r2SCAN on HSE06 geometries gives interstitial Si in zinc-blende SiGe (space group F-43m) (an ordered alloy, charge +1, spin 1/2, about C1 symmetry, nucleus: Si with 4 Ge at 2.39 to 2.41 Å, 3.29 Å from the atom with the most spin) (remark: this charge is never the stable one; sensitive to the k-mesh; the isotropic part lacks core polarization) an isotropic ²⁹Si hyperfine coupling a of -21.1 MHz and an axial ²⁹Si hyperfine coupling b (A∥ = a + 2b) of 0.42 MHz. PBEsol on r2SCAN+rVV10 geometries gives La in place of Hf paired with a vacancy of O at the 180° domain wall on (100) in polar orthorhombic (Pca21) HfO2 (with the tetragonal pattern kept and the polar layers in register, charge +1, defect at (0.5, 0, 0.5) and (0.25, -0.25, 0.25) of the non-polar parent's cell, 3-fold O site, one defect per 51 Å² of wall, wall moving with oxygen staying in its cation tetrahedron) (remark: not checked against measurements; the defect changes its form as the wall passes; a layer can be half reversed, so the wall's places are only nominal; the wall slides freely from some places; the fixed cell favours places midway through a step; depends on the cell's width; uncorrected for its images' field, which can attract the wall) a barrier for the wall to step through the defect (easier direction) of 0.200 eV, a barrier for the wall to step through the defect (harder direction) of 0.485 eV, a highest overall climb for the wall to pass the defect (easier direction) of 0.671 eV and a highest overall climb for the wall to pass the defect (harder direction) of 1.427 eV. PBE0-D3(BJ)//ωB97X-D3(BJ) gives gaseous CuClBr (name: bromochlorocopper) a vertical ionization energy of 10.55 eV. transition-state theory on HSE06-D3(BJ)//r2SCAN+rVV10 predicts that the etch step (*Si)2(*SiCl)GeCl + HCl(g) → (*Si)2GeCl2 + *SiHCl (HCl breaking the Ge-Si dimer bond; Ge in place of the reacting Si atom) on Si(100)-(2×1), with one Cl on each dimer atom (1.18 nm² cell) (remark: r2SCAN+rVV10 missed its lab check on barriers; a lower path may exist) has a log10 of the rate of crossing the barrier in s⁻¹ (from the gas at 1 Torr, per free site, 25 °C) of -27.8, a log10 of the rate of crossing the barrier in s⁻¹ (from the gas at 1 Torr, per free site, 250 °C) of -14.6, a log10 of the rate of crossing the barrier in s⁻¹ (from the gas at 1 Torr, per free site, 600 °C) of -7.4, a log10 of the rate constant of crossing the barrier in s⁻¹ (from the adsorbed state, 25 °C) of -21.6 and a log10 of the rate constant of crossing the barrier in s⁻¹ (from the adsorbed state, 250 °C) of -7.3. harmonic transition-state theory on RPBE//rev-vdW-DF2 gives the reaction Ti(CH3NCH2)(N(CH3)2)Cl2* → Ti(N(CH3)2)Cl2* + CH3NCH2* on Al-terminated γ-TiAl(110) a log10 of the forward rate constant in s⁻¹ (200 °C) of 8.4, a log10 of the forward rate constant in s⁻¹ (300 °C) of 9.4, a log10 of the forward rate constant in s⁻¹ (400 °C) of 10.1 and a log10 of the backward rate constant in s⁻¹ (300 °C, per site at unit coverages) of 8.2. harmonic transition-state theory on rev-vdW-DF2 gives the SiFN(CH3)2* → SiN(CH3)2* + F* step on the Si-terminated PtSi(011) slab (axes b < a < c) (remark: this method missed its lab check on barriers) a log10 of the forward rate constant in s⁻¹ (200 °C) of 4.4, a log10 of the forward rate constant in s⁻¹ (300 °C) of 6.0, a log10 of the forward rate constant in s⁻¹ (400 °C) of 7.1 and a log10 of the backward rate constant in s⁻¹ (300 °C, per site at unit coverages) of 3.9. optB88-vdW//rev-vdW-DF2 gives the reaction Rh(hfac)(CO)2(g) + 3 HCOOH(g) → Rh(s) + 10 CO(g) + 1/2 H2(g) + 6 HF(g) (hfac: hexafluoroacetylacetonate) (remark: this method missed its lab check, putting depositions too far uphill) an electronic reaction energy of 7.02 eV, a reaction free energy with each gas at 1 bar (200 °C) of -2.99 eV, a reaction free energy with each gas at 1 bar (300 °C) of -4.87 eV and a reaction free energy with each gas at 1 bar (400 °C) of -6.74 eV. rev-vdW-DF2 on r2SCAN+rVV10 geometries predicts that one CO2 molecule in a-SiN:H ([H] = 20 at.%, cell composition Si44N62H26) (at one cell's lowest site, centred 2.11 Å from the nearest atom of the undisturbed glass, closest contact O to H 2.07 Å) (remark: not checked against measurements; the glass is a bond-switching model; for the intact gas, which may also react with the glass) has a solution energy (from the free gas, negative if bound) of -0.06 eV.